With DFT-HSE06, we obtain for a neutral Va_K center in K2ZnPo2 (Ibam) (30-atom host supercell, chemical potentials taken from the elemental phases) (remark: doubtful: it includes the strain energy of another functional's geometry) a formation energy E_f of 2.97 eV. With DFT-PBEsol, we obtain for a neutral La-on-Al antisite in LaPt3Al2 (Cmcm) (24-atom cell, from the pure elements) a formation energy E_f of 1.72 eV. Calculations on a neutral Zn vacancy in Pt5ZnAl2 (Cmmm) (32-atom cell, from the pure elements) with PET-OMAD-S (machine-learned potential) yield a formation energy E_f of 1.75 eV. With rVV10, we obtain for a neutral Va_Se center (site 1 of 5) in ordered Sn0.6Ge0.4Se2 (P-3m1) (45-atom host supercell, chemical potentials taken from the elemental phases) a formation energy E_f of 1.15 eV. With MACE-MPA-0 (machine-learned potential), we obtain for a neutral Va_N center (next to 4 Hf and 2 Mg) in MgHf3N4 (Pm-3m) (32-atom host supercell, chemical potentials taken from the elemental phases) a formation energy E_f of 3.84 eV. With DFT-r2SCAN, we obtain for a neutral Va_Mn center in LaMn2Al2C (P4/mmm) (24-atom host supercell, chemical potentials taken from the elemental phases) (remark: doubtful: the cell may not be fully relaxed) a formation energy E_f of 1.55 eV. Calculations on a neutral Au vacancy (5-fold site) in Sr2Au3AgGa4 (P-4m2) (30-atom cell, from the pure elements) with DFT-r2SCAN yield a formation energy E_f of 1.74 eV. With LAK, we obtain for a neutral Va_S center (3-fold site) in K2TiS3 (C2/c) (24-atom host supercell, chemical potentials taken from the elemental phases) (remark: doubtful: it includes the strain energy of another functional's geometry) a formation energy E_f of 3.46 eV.